Computed values

crystal, space group, theory, remark, Debye temperature derived from elastic moduli [K]
monoclinic Al5Ni2Ti4, P2/m, MACE-MPA-0 (machine-learned potential), doubtful: it relaxed to a cell whose proportions differ from the given one's by over 8%, 469.7
tetragonal Cu12NbTi2, I4/m, PET-OMat-S (machine-learned potential), -, 311.4
Sc6MnGa5, Immm, GGA-PBEsol, -, 390.1
orthorhombic BiMg2KRbSb, Imm2, r²SCAN, -, 186.8
orthorhombic TlNb5, Cmmm, PET-OMat-S (machine-learned potential), -, 303.4
hexagonal PbBa2Br3I3, P-62m, AM05, -, 160.2
Re2WNi12, I4/m, MACE-MPA-0 (machine-learned potential), -, 454.5
triclinic CdCs2GeS3O, P1, MACE-MPA-0 (machine-learned potential), -, 155.2